First-principles data

Co2AgSn (Fm-3m, no. 225) / DFT-PBE (remark: not the ground state) / magnetization M 0.4 μ_B/atom
HfTiC2 (P4/mmm, no. 123) / DFT-r2SCAN / ΔH_f -1.1 eV atom⁻¹
ZrTiS3Se (P3m1), +1.8% shear strain between [1-100] and [0001] / DFT-HSE06 / computed band-gap energy 0.7 eV
Cs2ZrPCl (P-6m2, no. 187) / DFT-PBEsol / atomic volume 39 Å³ per atom